{"compound": "RbCdAs", "space_group": "No. 194", "method": "HSEsol", "formation energy [eV per atom]": -0.5}